First-principles data

* Hf2TiSe3S3 (space group P1): HSE06+D3(BJ) energy of mixing from Hf2TiSe6 and Hf2TiS6 in the R-3 structure 3.115 meV/atom